Simulation summary

compound, symmetry, system, method, remark, result
(111) face of bare silver, -, "ordered monolayer of the phosphonic acid C8H19O3P (R-PO(OH)2 → RPO3H* + ½ H2, R = octyl), 3.97 molecules per square nanometre, with 2 in the computational cell", optB88-vdW on rev-vdW-DF2 geometries, this kind of calculation missed its lab check; such changes were mostly too negative; noisy by about 0.05 eV, change in work function after coating (Δφ) -0.52 eV
β-Si3N4(0001) with 6.0 NH2 and 6.0 NH per nm², -, "reaction N-SiCl3* + N2H4 → N-SiCl2(NHNH2)* + HCl (co-reactant's ligand exchange; following N-H* + SiCl4 → N-SiCl3* + HCl; the grafted Si is bonded to one NH of the surface), 1.50 nm² cell", RPBE//r²SCAN+rVV10, r2SCAN+rVV10 missed its lab check on barriers, forward reaction barrier from the adsorbed state 0.61 eV; ΔETS with reactants at infinite separation as reference 0.75 eV
AlN(0001) with 0.75 ML NH2 + 0.25 ML NH3 on the surface Al atoms, -, "reaction NH2* + Hacac → acac* + NH3 (Hacac = acetylacetone (enol)), slab cell with a surface area of 1.00 nm²", r²SCAN+rVV10, not checked against measurements; the polar slab has an unscreened field, net reaction energy with reactants and products at infinite separation 0.70 eV
D022 Al3Nb(112) / 2.4 O atoms per nm² / D022 Al3Nb(112) junction, -, "from bottom to top, no twist between close-packed directions, aligned leads", LAK + Landauer transport, "the same calculation in r2SCAN missed its lab check on sharp joins of pure metals; an idealized interface; sensitive to the cell, as the crystal has few channels", RA product 8.05 fΩ m²; average reflection probability R 43.4 %; Landauer conductance per unit area 0.05396 ×10¹⁵ S/m²
pair of neutral Na and Ni atoms in vacuum, -, lowest-energy electronic state found, scalar-relativistic r²SCAN, -, highest occupied molecular orbital energy at a separation of 1.6 Å -3.54 eV; highest occupied molecular orbital energy at a separation of 1.8 Å -3.36 eV; highest occupied molecular orbital energy at a separation of 2 Å -3.12 eV; highest occupied molecular orbital energy at a separation of 2.2 Å -2.85 eV
non-crystalline In–Ga–Zn oxide with [In]:[Ga]:[Zn] = 5:1:3, -, O atom (of those within 4 Å) whose 1s level changes most at an O vacancy (charge 0), r2SCAN meta-GGA, such values missed their lab check; a learned potential made the glass; some sites may ionize in a larger cell; some sites aren't minima in HSE06, "absolute value of C_Q(¹⁷O), averaged over 15 sites 3.96 MHz; lower end of the range of ¹⁷O C_Q magnitudes across 15 sites 1.86 MHz; highest absolute value of C_Q(¹⁷O) across 15 sites 6.33 MHz; 1σ spread in the magnitude of C_Q(¹⁷O) across 15 sites 1.19 MHz"
gaseous SnF4, -, name: tin tetrafluoride, ωB97M-V without VV10//ωB97X-D3(BJ), not checked against measurements, isotropic static electronic polarizability 4.96 Å^3
substitutional F on the O site in amorphous In-Ga-O (In:Ga = 1:1), -, where the host O had one 1.84 Å bond to Ga and two bonds to In of 2.02 and 2.21 Å, DD-PBE0, a learned potential made the glass; not checked against measurements; one site in one model, (-1/+1) defect level below the bottom of the conduction band -0.24 eV
am-InGaZnO4, -, "In atom (neighbours O at 2.10, 2.11, 2.13, 2.16 and 2.35 Å; nearest metal Ga at 3.27 Å; 2.56 Å from the defect) at an O vacancy (charge +2; the missing O was bonded to 3 In and 1 Ga; nearest metals In at 2.2 Å, Ga at 2.4 Å, In at 2.4 Å, In at 2.6 Å and Ga at 3.4 Å)", LAK on r²SCAN geometries, "such values missed their lab check, which had only other elements; a learned potential made the glass", ¹¹⁵In NMR quadrupolar coupling parameter C_Q -139 MHz; electric field gradient asymmetry parameter 0.22
quartz (SiO2), P3221, "fluorine-phosphorus pair (F_i–P_Si), q = +1, S = 1/2, approximately C1 symmetry", HSE06 hybrid DFT, "HSE06, which gave the structure, may spread the hole too far", total spin population on the F atoms 0.01 electrons; total spin population on the O atoms 1.00 electrons; total spin population on the P atoms 0.00 electrons; total spin population on the Si atoms -0.01 electrons
gaseous CFBr2, -, name: dibromofluoromethyl radical, PBE0-D3(BJ)//ωB97X-D3(BJ), -, adiabatic ionization energy (AIE) 8.03 eV
Ru(10-15) with adsorbed CH2C(CH2)O, -, -, rev-vdW-DF2, this method missed its lab check, "ΔEf (vs. CH4(g), H2O(g), H2(g)) 1.56 eV"
AbC AbC-stacked parallel PtSe2-on-HfSe2 heterobilayer, -, "bottom-up stacking notation, uppercase anions, strained into a commensurate 1×1 cell", optB86b-vdW, not checked against measurements, calculated band gap Eg 0.4 eV
interstitial F at the Si-terminated CoSi2(111)–N-terminated WC-type TaN(0001) coincidence boundary, -, "solute at its lowest-energy site, one per 0.86 nm², with TaN strained -2.2% and -2.2% to fit a 7:12 surface-cell match at 10.9° rotation", r2SCAN meta-GGA, "an idealized interface, with no sites tried inside the TaN; a lower structure may exist; the clean interface may be only metastable", r_min(F–Si) measured from the solute 1.77 Å; atoms-in-molecules (AIM) charge of the F solute atom -0.97 e; V_Voronoi of the F solute 13.1 Å^3
Al2O3 on Al0.25Ga0.75N(0001), -, Al atom (bonded to 2 O at 1.79 to 1.94 Å and 2 N at 1.87 to 1.89 Å; 2.0 Å from the defect's centre; 0.8 Å into the Al0.25Ga0.75N from the interface at the Ga face (0001) of Al0.25Ga0.75N) at an N vacancy (charge +3; 1.5 Å into the Al0.25Ga0.75N from the interface at the Ga face (0001) of Al0.25Ga0.75N) in a stack, PBEsol ΔSCF on HSE06 geometries, atoms' shifts narrowly missed their lab check; one small model of the interface; the glass has partly ordered; includes a wider rearrangement of the stack; atoms move off their sites; the frozen core made Al's shifts 12% off in test molecules, "Al 2p core-level shift due to final-state screening, measured from the interior average of the Al0.25Ga0.75N with the defect absent 0.25 eV"
YF3(010), -, "ligand transfer F* + Hacac → acac* + HF, which hands acac to a top Y atom (originally bonded to 8 F), 1.66 nm² cell", HSE06-D3(BJ)//r²SCAN+rVV10, r2SCAN+rVV10 missed its lab check on barriers, intrinsic barrier from the adsorbed state 0.52 eV; saddle-point energy relative to the separated reactants -0.73 eV; reverse activation energy from the adsorbed products 0.19 eV; overall activation barrier including product desorption (maximum energy increase from any state to a subsequent one) 1.13 eV